Calculated properties

[LAK] Cd4Se3Te [Cm] (remark: doubtful: it includes the strain energy of another functional's geometry): energy of formation = -0.8 eV per atom
[DFT-PBEsol] Pd6CuAl2 [Fmmm], (100) face, 4.0 Å thick film: theoretical band gap = 0.0 eV